First-principles data

[PBE+U] Ag5CrNi4O10 in P-1: a-axis length = 5.373 Å, lattice parameter b = 5.445 Å, cell length c = 8.353 Å
[DFT (PBE)] Na3CuI4 in R-3m: a-axis length = 4.429 Å, cell length c = 44.45 Å, theoretical density = 4.224 g/cm³, avg. NN distance rNN = 3.123 Å